P2(ads) → 2 P(ads) on Ir(211) / harmonic transition-state theory on r2SCAN+rVV10//rev-vdW-DF2 (remark: the same calculation in rev-vdW-DF2 missed its lab check on barriers; a pose with a barely broken bond is lower) / log10 of the rate constant of the forward reaction in s⁻¹ at 200 °C: 11.9 / log10 of the rate constant of the forward reaction in s⁻¹ at 300 °C: 12.1 / log10 of the rate constant of the forward reaction in s⁻¹ at 400 °C: 12.1
surface reaction CH3CHC_ads → CH2CHC_ads + H_ads on single-crystal Ru(0001) / harmonic transition-state theory on RPBE//rev-vdW-DF2 / log10 of the rate constant of the forward reaction in s⁻¹ at 200 °C: 4.7 / log10 of the rate constant of the forward reaction in s⁻¹ at 300 °C: 6.1 / log10 of the rate constant of the forward reaction in s⁻¹ at 400 °C: 7.1 / log10(k_rev/s⁻¹) at 300 °C, per site at unit coverages: 6.6
reaction MoO(EtCp)* → MoO* + (EtCp)* on Mo(110) / harmonic transition-state theory on RPBE//rev-vdW-DF2 (remark: the saddle has no imaginary mode on a rigid slab) / log10 of the rate constant of the forward reaction in s⁻¹ at 200 °C: 1.4 / log10 of the rate constant of the forward reaction in s⁻¹ at 300 °C: 3.3 / log10 of the rate constant of the forward reaction in s⁻¹ at 400 °C: 4.6 / log10(k_rev/s⁻¹) at 300 °C, per site at unit coverages: 7.0
elementary step CH2OH* → CH2* + OH* on Al3Sc(111) with mixed Al/Sc termination / harmonic transition-state theory on rev-vdW-DF2 (remark: this method missed its lab check on barriers) / log10 of the rate constant of the forward reaction in s⁻¹ at 200 °C: 7.7 / log10 of the rate constant of the forward reaction in s⁻¹ at 300 °C: 8.6 / log10 of the rate constant of the forward reaction in s⁻¹ at 400 °C: 9.2 / log10(k_rev/s⁻¹) at 300 °C, per site at unit coverages: -8.8
the reaction cyclo[C(CH2CH3)(SiCl3)CHCHCHCH]* → (EtCp)* + SiCl3* on Ni/Si-terminated NiSi(010) (axes b < a < c) / harmonic transition-state theory on rev-vdW-DF2 (remark: this method missed its lab check on barriers; the barrier may be too low, as DFT didn't follow the whole path) / log10 of the rate constant of the forward reaction in s⁻¹ at 200 °C: -4.5 / log10 of the rate constant of the forward reaction in s⁻¹ at 300 °C: -1.1 / log10 of the rate constant of the forward reaction in s⁻¹ at 400 °C: 1.3 / log10(k_rev/s⁻¹) at 300 °C, per site at unit coverages: -8.9 / log10 γ at 300 °C, γ = reaction probability per gas-surface collision: -2.7
dissociation of SiH2OC(CF3)(CHC(CF3)(O))* into hfac* and SiH2* on the Rh(211) surface, hfac: hexafluoroacetylacetonate / harmonic transition-state theory on r2SCAN+rVV10//rev-vdW-DF2 (remark: the same calculation in rev-vdW-DF2 missed its lab check on barriers; the slab's lower magnetic state isn't used; further bonds break past the saddle) / log10 of the rate constant of the forward reaction in s⁻¹ at 200 °C: 11.0 / log10 of the rate constant of the forward reaction in s⁻¹ at 300 °C: 11.2 / log10 of the rate constant of the forward reaction in s⁻¹ at 400 °C: 11.4 / log10(k_rev/s⁻¹) at 300 °C, per site at unit coverages: 8.2
elementary step *N(CH3)2 + *NH3 → *HN(CH3)2 + *NH2 on the W(110) surface / harmonic transition-state theory on rev-vdW-DF2 (remark: this method missed its lab check on barriers) / log10 of the site-normalized forward rate constant in s⁻¹ at unit coverages, 200 °C: 5.3 / log10 of the site-normalized forward rate constant in s⁻¹ at unit coverages, 300 °C: 6.4 / log10 of the site-normalized forward rate constant in s⁻¹ at unit coverages, 400 °C: 7.3 / log10(k_rev/s⁻¹) at 300 °C, per site at unit coverages: 6.4
elementary step N2H4* + Cl* → NH2NH* + HCl* on N/Ti-terminated TiN(100) / harmonic transition-state theory on RPBE//rev-vdW-DF2 (remark: freeing the products takes more than this barrier; only an estimate, as no saddle converged; a reactant or product has no intact minimum) / log10 of the site-normalized forward rate constant in s⁻¹ at unit coverages, 200 °C: -0.3 / log10 of the site-normalized forward rate constant in s⁻¹ at unit coverages, 300 °C: 2.3 / log10 of the site-normalized forward rate constant in s⁻¹ at unit coverages, 400 °C: 4.1
elementary step cyclo[C(CH2)CHCHCHCH]* ⟶ cyclo[C(CH)CHCHCHCH]* + H* on the Ni-terminated (100) facet of δ-Ni2Si in the cell setting b < a < c / harmonic transition-state theory on rev-vdW-DF2 (remark: this method missed its lab check on barriers) / log10 of the rate constant of the forward reaction in s⁻¹ at 200 °C: 1.4 / log10 of the rate constant of the forward reaction in s⁻¹ at 300 °C: 3.4 / log10 of the rate constant of the forward reaction in s⁻¹ at 400 °C: 4.9 / log10(k_rev/s⁻¹) at 300 °C, per site at unit coverages: 8.6 / log10 γ at 300 °C, γ = reaction probability per gas-surface collision: 0.0
dissociation of adsorbed Al(CH3)2Cl into adsorbed Al(CH3)2 and Cl on the Al/Rh-terminated RhAl(110) surface / harmonic transition-state theory on optB88-vdW//rev-vdW-DF2 (remark: the same calculation in rev-vdW-DF2 missed its lab check on barriers) / log10 of the rate constant of the forward reaction in s⁻¹ at 200 °C: 11.7 / log10 of the rate constant of the forward reaction in s⁻¹ at 300 °C: 11.9 / log10 of the rate constant of the forward reaction in s⁻¹ at 400 °C: 12.1 / log10(k_rev/s⁻¹) at 300 °C, per site at unit coverages: 12.5 / log10 γ at 300 °C, γ = reaction probability per gas-surface collision: 0.0
the reaction SiH2OC(CH3)(CHC(CH3)(O))* → acac* + SiH2* on Co(0001), acac: acetylacetonate / harmonic transition-state theory on optB88-vdW//rev-vdW-DF2 (remark: the same calculation in rev-vdW-DF2 missed its lab check on barriers; the saddle has no imaginary mode on a rigid slab; the barrier may be far too high, as the path may not begin at the reactant's lowest pose) / log10 of the rate constant of the forward reaction in s⁻¹ at 200 °C: 4.7 / log10 of the rate constant of the forward reaction in s⁻¹ at 300 °C: 6.1 / log10 of the rate constant of the forward reaction in s⁻¹ at 400 °C: 7.1 / log10(k_rev/s⁻¹) at 300 °C, per site at unit coverages: 8.3
the reaction Al(N(CH3)2)(Cp)* → Al(Cp)* + N(CH3)2* on Al-terminated Al3Ti(110) / harmonic transition-state theory on rev-vdW-DF2 (remark: this method missed its lab check on barriers) / log10 of the rate constant of the forward reaction in s⁻¹ at 200 °C: 3.4 / log10 of the rate constant of the forward reaction in s⁻¹ at 300 °C: 5.2 / log10 of the rate constant of the forward reaction in s⁻¹ at 400 °C: 6.4 / log10(k_rev/s⁻¹) at 300 °C, per site at unit coverages: 6.6
SiBrI2* → SiBrI* + I* on C49 TiSi2(021) (Si-terminated, a < c < b setting) / harmonic transition-state theory on optB88-vdW//rev-vdW-DF2 (remark: the same calculation in rev-vdW-DF2 missed its lab check on barriers; the surface itself rearranges; an adsorbate has partly split; further bonds break past the saddle) / log10 of the rate constant of the forward reaction in s⁻¹ at 200 °C: 11.5 / log10 of the rate constant of the forward reaction in s⁻¹ at 300 °C: 11.7 / log10 of the rate constant of the forward reaction in s⁻¹ at 400 °C: 11.8
dissociation of MoO(NH2)Cl2* into MoOCl2* and NH2* on Mo/N-terminated β-Mo2N(001) / harmonic transition-state theory on rev-vdW-DF2 (remark: this method missed its lab check on barriers) / log10 of the rate constant of the forward reaction in s⁻¹ at 200 °C: 0.1 / log10 of the rate constant of the forward reaction in s⁻¹ at 300 °C: 2.4 / log10 of the rate constant of the forward reaction in s⁻¹ at 400 °C: 4.0 / log10(k_rev/s⁻¹) at 300 °C, per site at unit coverages: 8.9
surface reaction NbF5_ads + Si_ads → NbF4_ads + SiF_ads on Si-terminated NbSi2(10-12) / harmonic transition-state theory on RPBE//rev-vdW-DF2 / log10 of the site-normalized forward rate constant in s⁻¹ at unit coverages, 200 °C: 6.2 / log10 of the site-normalized forward rate constant in s⁻¹ at unit coverages, 300 °C: 7.3 / log10 of the site-normalized forward rate constant in s⁻¹ at unit coverages, 400 °C: 8.2 / log10(k_rev/s⁻¹) at 300 °C, per site at unit coverages: -7.0
CH3NC* + O* -> CH2NC* + OH* on Cu (111) / harmonic transition-state theory on RPBE//rev-vdW-DF2 / log10 of the site-normalized forward rate constant in s⁻¹ at unit coverages, 200 °C: 5.7 / log10 of the site-normalized forward rate constant in s⁻¹ at unit coverages, 300 °C: 6.8 / log10 of the site-normalized forward rate constant in s⁻¹ at unit coverages, 400 °C: 7.5 / log10(k_rev/s⁻¹) at 300 °C, per site at unit coverages: 9.0